DFT-r2SCAN predicts that BaNi2P2 (space group I4/mmm) has a share of sunlight that a flat surface absorbs of 47 %, a plasmonic quality −ε1/ε2 at 633 nm of 0.12, a reflectance at 633 nm of 38 %, a transmittance of daylight through a film 10 nm thick of 53 % and a contrast of the reflectance between polarisations at 633 nm of 13 points.

DFT-PBEsol predicts that Sc2NaKO4 (space group R-3m) (window: 120 400) has a strongest Raman line between 120 and 400 cm⁻¹ of 376 cm⁻¹, a scattering efficiency of the strongest Raman line between 120 and 400 cm⁻¹ of 152.5 10⁻⁹ per cm and steradian, a scattering efficiency of all the Raman lines between 120 and 400 cm⁻¹, longitudinal ones aside of 153.4 10⁻⁹ per cm and steradian, a share of the strongest Raman line between 120 and 400 cm⁻¹ in the spectrum's area of 81 % and a highest vibration at Γ, without the longitudinal shift of 604 cm⁻¹.

DFT-PBEsol predicts that TcReTi (space group P-3m1) (wavelength: 633, thickness: 10) has a yellowness b* of 1, a chroma C* of 1, a share of sunlight that a flat surface absorbs of 35 %, a transmittance of daylight through a film 10 nm thick of 11 %, a width of the hyperbolic range of photon energy of 0.00 eV and a contrast of the reflectance between polarisations at 633 nm of 4 points.

DFT-HSE06 gives K4LiNb3O10 (space group Cm) a theoretical least direct gap of 4.42 eV.

DFT-r2SCAN predicts that LiMgGa (space group P-3m1) has a net moment of 0.00 μB per atom.

DFT-HSE06 predicts that NbS3-I (space group P-1) has a theoretical least direct gap of 1.44 eV. Experiment gives NbS3 (type II, P21/m) a band gap of 0.38 eV (Peierls gap 2Δ of the charge-density-wave state).

r2SCAN+rVV10 predicts that Mn3SeS2 (space group Immm) has a mean electron mass of 1.60 electron masses.

DFT-HSE06 gives RbSbCl3F (space group P21/m) a theoretical band gap of 3.43 eV.

DFT-r2SCAN gives Ir2LaGe7 (space group Cmmm) an energy of formation of -0.36 eV per atom.

DFT-r2SCAN gives Y2C electride (space group R-3m) a redness a* less yellowness b* of -6.

r2SCAN+rVV10 gives MnNaAs (space group P4/nmm) a density of 4.20 g/cm³ and a cohesive energy of 3.22 eV/atom. Experimentally, it has a density of 4.09 g/cm³ (Cu2Sb type, measured density).

r2SCAN+rVV10 gives GaAl11O17 (space group P63/mmc) an energy of formation of -3.18 eV per atom.

DFT-r2SCAN gives Sr2CoScPO3 (space group P4/nmm) a share of sunlight that a flat surface absorbs of 74 %, a plasmonic quality −ε1/ε2 at 633 nm of 0.00, a reflectance at 633 nm of 24 %, a transmittance of daylight through a film 10 nm thick of 66 %, a contrast of the reflectance between polarisations at 633 nm of 8 points and a ratio of the second-greatest to the greatest of the three principal plasma energies of 1.

r2SCAN, from the optical spectrum predicts that Ir2NaB2 (space group Fddd) has a plasma energy of the free electrons of 3.83 eV.

DFT-r2SCAN predicts that Mg3BiSb (space group P3m1) has an energy of formation of -0.40 eV per atom.

DFT-r2SCAN gives Zr2TlKTe4 (space group R-3m) (remark: the magnetic order is undecided) a net moment of 0.19 μB per atom.